We ran PBEsol on ZnPd3 (Pm-3m) (ε_biax = -1.5% in the (001) plane) and found that its DOS within ~0.2 eV of EF is 1.008 states/eV per atom, its average Fermi velocity is 3.629 10⁵ m/s, its strain energy Es is 2.789 meV atom⁻¹ and its mean biaxial stress (tension positive) is -2.087 GPa. We ran r2SCAN+SOC on AuLi (P213) and found that its DOS within ~0.2 eV of EF is 0.235 states/eV per atom.